First-principles data

MgO [F-43m, No. 216], (1 1 0) slab, 21.2 Å film by HSE06+D3(BJ) -> ionization potential 6.66 eV [observed: MgO (Fm-3m): ionisation energy = 6.7 eV (MIES)]
α-GeTe, (11-20) slab, 16.6 Å film by HSEsol -> ionization potential 4.95 eV
Sb2STe2 [C2/m], sheet, 2 layers by r2SCAN+D3(BJ) -> ionization potential 4.92 eV
Mo2S3Te [Cm, No. 8], ultrathin sheet, 1 layer by HSE06@PBE (remark: doubtful) -> ionization potential 6.18 eV